Simulation summary

crystal  space group  method  net magnetization [μB per atom]
La6(NH2)2As5  C2/m  rev-vdW-DF2  0.00
alpha-germanium monosulfide  -  r2SCAN+D4  0.00